Simulation summary

NbSi2(10-10) (P6_222)/CaBr2(110) (Pnnm) stack / r2SCAN+rVV10 with HSE06 band edges (remark: this method failed a lab check: a barrier's change between two metals on one substrate) / φBn 1.96 eV / φBp 3.93 eV
CuAu(101) on AlF3(10−10) / r2SCAN+rVV10 with HSE06 band edges / φBn 2.93 eV
MoC(11-20) (P-6m2)/B(10-11) (R-3m) stack / r2SCAN+rVV10 with HSE06 band edges (remark: this method failed a lab check: a barrier's change between two metals on one substrate) / φBn 1.30 eV / φBp 0.757 eV
monolayer antimonene on a Mo(100) electrode / r2SCAN+rVV10 with HSE06 band edges (remark: the sheet didn't stay whole; this method failed a lab check: a barrier's change between two contacts, against spectra) / φBn 1.06 eV / φBp 0.410 eV
Ag(111) (Fm-3m)/NaLuS2(10-14) (R-3m) stack, fit 3 / r2SCAN+rVV10 with HSE06 band edges (remark: this method failed a lab check: a barrier's change between two metals on one substrate) / φBn 0.977 eV / φBp 2.27 eV
Fd-3m Bi2Ir2O7(100) on I222 Ag2BaSnSe4(001) / r2SCAN+rVV10 with HSE06 band edges (remark: this method failed a lab check: a barrier's change between two metals on one substrate) / φBn 0.778 eV / φBp 0.0947 eV
PdTe2(0001) (P-3m1)/CaSb2O6(10-11) (P-31m) stack / r2SCAN+rVV10 with HSE06 band edges (remark: this method failed a lab check: a barrier's change between two metals on one substrate) / φBn 1.19 eV / φBp 3.62 eV
CoSi(110) (P2_13)/As2Se3(010) (P2_1/c) stack / r2SCAN+rVV10 with HSE06 band edges (remark: this method failed a lab check: a barrier's change between two metals on one substrate) / φBn 1.56 eV / φBp 0.406 eV
Ge(001) with a ReSi overlayer / r2SCAN with HSE06 band edges / φBn 0.708 eV / φBp -0.0556 eV
Pt(110) (Fm-3m)/Si3N4(10-10) (P31c) stack / r2SCAN+rVV10 with HSE06 band edges (remark: this method failed a lab check: a barrier's change between two metals on one substrate) / φBn 4.42 eV / φBp 1.72 eV
Ag(001) on Hf-terminated SrHfO3(010) / r2SCAN+rVV10 with HSE06 band edges / φBn 2.56 eV
Pm-3m ScPt3(110) on R-3m KTbS2(10-14) / r2SCAN+rVV10 with HSE06 band edges (remark: this method failed a lab check: a barrier's change between two metals on one substrate; 4f levels left out) / φBn 1.14 eV / φBp 2.00 eV
monolayer WSSe (Se side down) on Ru(11-20) / r2SCAN+rVV10 with HSE06 band edges (remark: this method failed a lab check: a barrier's change between two contacts, against spectra) / φBn 1.05 eV / φBp 0.884 eV
PtGe2(010) (Pnnm)/Si3N4(10-10) (P6_3/m) stack / r2SCAN+rVV10 with HSE06 band edges (remark: this method failed a lab check: a barrier's change between two metals on one substrate) / φBn 4.00 eV / φBp 1.79 eV
Pnma NiSi(111) on I-42d ZnSnSb2(110) / r2SCAN+rVV10 with HSE06 band edges (remark: this method failed a lab check: a barrier's change between two metals on one substrate) / φBn 0.316 eV / φBp 0.0460 eV
Co2MnGa(100) (Fm-3m)/LaSF(101) (P4/nmm) stack, fit 2 / r2SCAN+rVV10 with HSE06 band edges (remark: this method failed a lab check: a barrier's change between two metals on one substrate) / φBn -0.00972 eV / φBp 2.36 eV